Computed values

compound  system  functional  d(W–Cl) of the breaking bond [Å]  Mayer bond order (MBO) of the W–Cl bond being broken  d(H–O) of the breaking bond [Å]  Mayer bond order (MBO) of the H–O bond being broken  W-O distance (forming bond) [Å]  MBO(W···O) for the bond being formed
the transition state of the gas-phase protolysis WCl5 + CH3C(O)OH → W(CH3C(O)O)Cl4 + HCl  doublet path  ωB97X-D3(BJ)  2.72  0.35  4.04  0.00  1.84  1.16